SrZn<sub>2</sub>As<sub>2</sub> (P-3m1, no. 164); r²SCAN+rVV10; theoretical density: 5.54 g/cc; energy relative to competing phases: -91 meV atom⁻¹; cohesive energy E<sub>c</sub>: 3.10 eV atom⁻¹
PBrCl<sub>2</sub> (Pnma, no. 62); r²SCAN+D4; ΔH<sub>f</sub>: -0.7 eV atom⁻¹
NaNO (C2/m, no. 12); DFT-HSE06; average volume per atom: 12 Å³ per atom
Fe3As (I-4); DFT-r2SCAN; magnetic moment per atom: 2.0 μB/atom
WTcCl<sub>7</sub> (C2/m, no. 12); r²SCAN+U; calculated band gap: 1.7 eV
NaNiF<sub>4</sub> (Cmc2<sub>1</sub>, no. 36); DFT-HSE06; ΔH<sub>f</sub>: -2.3 eV atom⁻¹
K<sub>2</sub>NiBrCl<sub>4</sub> (P4/mmm, no. 123); r²SCAN+U+rVV10; magnetic moment per atom: 0.0 μB/atom
RaBaPb (Pnma); r²SCAN+rVV10; B<sub>0</sub>: 19 GPa
ferric titanate (Fe<sub>2</sub>TiO<sub>5</sub>) (C2/c, no. 15); r²SCAN+U; ΔH<sub>f</sub>: -2.3 eV atom⁻¹; vs expt.: Fe2TiO5 (pseudobrookite, Cmcm): formation enthalpy -1753.5 kJ/mol, or -2.2717 eV/atom (298 K)
GeNCl (P3m1, no. 156); DFT-HSE06; calculated band gap: 1.9 eV
FeAl<sub>4</sub>(PO<sub>4</sub>)<sub>5</sub> (P-1, no. 2); r²SCAN+rVV10; theoretical density: 2.57 g/cc; energy relative to competing phases: 36 meV atom⁻¹; cohesive energy E<sub>c</sub>: 5.86 eV atom⁻¹
FeAlNbO<sub>6</sub> (P1, no. 1); r²SCAN+U; theoretical density: 4.56 g/cc; energy relative to competing phases: 220 meV atom⁻¹
beta-MgCl2 (P-3m1); vdW-DF-cx; theoretical density: 2.32 g/cc; energy relative to competing phases: -978 meV atom⁻¹; vs expt.: MgCl2 (chloromagnesite, R-3m): density 2.333 g/cm³ (298 K, X-ray diffraction)
PbAu<sub>2</sub>Se<sub>2</sub> (I4<sub>1</sub>/amd, no. 141); DFT-HSE06; calculated band gap: 1.4 eV
PtSi2B2P4 (P1); DFT-PBE; average volume per atom: 15 Å³ per atom
KMnGaF<sub>7</sub> (Imma, no. 74); r²SCAN+U; magnetic moment per atom: 0.0 μB/atom